ωB97X-D3(BJ) predicts that gaseous GeF3 (name: trifluorogermyl radical) has an ω_harm (mode 1 of 6, numbered by increasing wavenumber) of 211 1/cm, an ω_harm (mode 2 of 6, numbered by increasing wavenumber) of 214 1/cm, an ω_harm (mode 3 of 6, numbered by increasing wavenumber) of 267 1/cm, an ω_harm (mode 4 of 6, numbered by increasing wavenumber) of 703 1/cm, an ω_harm (mode 5 of 6, numbered by increasing wavenumber) of 729 1/cm and an ω_harm (mode 6 of 6, numbered by increasing wavenumber) of 729 1/cm. rev-vdW-DF2 predicts that the band of the O-H stretch of OH bonded to Si (the lower in wavenumber of 2 such; one mode per cell) at the reacting site before the step O-SiH2I* + H2O → O-SiH2(OH)* + HI (earlier: SiH2I2 binds at O-H and loses I as HI) on OH-terminated α-cristobalite SiO2(101) with 4.9 single Si-OH groups per nm² (A_cell = 1.6 nm²) (remark: such values missed their lab check in r2SCAN+rVV10) has a harmonic vibrational frequency of 3542 1/cm. ωB97X-D3(BJ) gives gaseous POI (name: iodooxophosphorus) an ω_harm (mode 1 of 3, numbered by increasing wavenumber) of 233 1/cm, an ω_harm (mode 2 of 3, numbered by increasing wavenumber) of 394 1/cm and an ω_harm (mode 3 of 3, numbered by increasing wavenumber) of 1320 1/cm. ωB97X-D3(BJ) gives gaseous BCl3 (name: boron trichloride) an ω_harm (mode 1 of 6, numbered by increasing wavenumber) of 255 1/cm, an ω_harm (mode 2 of 6, numbered by increasing wavenumber) of 255 1/cm, an ω_harm (mode 3 of 6, numbered by increasing wavenumber) of 462 1/cm, an ω_harm (mode 4 of 6, numbered by increasing wavenumber) of 481 1/cm, an ω_harm (mode 5 of 6, numbered by increasing wavenumber) of 988 1/cm and an ω_harm (mode 6 of 6, numbered by increasing wavenumber) of 988 1/cm. r²SCAN+rVV10 gives the band of the antisymmetric Mo-O stretch of O bonded to Mo (one mode per cell) at the reacting site after the step N-H* + MoO2Cl2 → N-MoO2Cl* + HCl on Si(100)-(2×1), with one NH2 and one H on each dimer, and every NH2 on the same side of the row (1.2 nm² cell) (remark: the product may have lower forms) a harmonic vibrational frequency of 960 1/cm and an ω_harm (D in place of H) of 973 1/cm. ωB97X-D3(BJ) gives gaseous SbBr2⁻ (triplet, anion of: antimony dibromide) (remark: a ground state's spin is unsure) an ω_harm (mode 1 of 4, numbered by increasing wavenumber) of 31 1/cm, an ω_harm (mode 2 of 4, numbered by increasing wavenumber) of 32 1/cm, an ω_harm (mode 3 of 4, numbered by increasing wavenumber) of 153 1/cm and an ω_harm (mode 4 of 4, numbered by increasing wavenumber) of 153 1/cm. HSE06 at r²SCAN's lattice gives the B_Si–v_N complex in beta-Si3N4 in No. 176 (charge 0, Cs symmetry, local vibrational mode: the only one, mainly a stretch of N-B) (remark: may lie within the host's longitudinal optical band) a harmonic frequency of 1189 1/cm. r²SCAN predicts that the Be_Al defect in corundum (Al2O3) (charge +1, C1 but nearly C3 symmetry, local vibrational mode: the 2nd highest of 2) (remark: its lab check passed, but had no case like this; may lie within the host's longitudinal optical band) has a harmonic frequency of 895 1/cm and a ¹⁸O-labelled mode wavenumber in the harmonic approximation (label replacing one ¹⁶O at 1.60 Å from the Be of the defect) of 889 1/cm.